{"formula": "Al3 Co2 Na1 O9", "sg": "P-3, #147", "xc": "r2SCAN", "density [g/cm³]": 4.38, "energy above competing phases [meV/atom]": 76, "cohesive energy [eV/atom]": 5.38, "states at Fermi level [per eV per atom]": 0.27}
{"formula": "Ag3 C6 Cd1 N6 Rb1", "sg": "P312, #149", "xc": "r2SCAN", "density [g/cm³]": 3.15, "energy above competing phases [meV/atom]": 313, "cohesive energy [eV/atom]": 4.78}
{"formula": "Ba1 Mn2 O4", "sg": "Ama2, #40", "xc": "r2SCAN+U+rVV10", "density [g/cm³]": 5.70, "energy above competing phases [meV/atom]": 85}
{"formula": "CuIrS3", "sg": "Cmc21", "xc": "r2SCAN", "density [g/cm³]": 7.24, "energy above competing phases [meV/atom]": -40, "cohesive energy [eV/atom]": 4.45}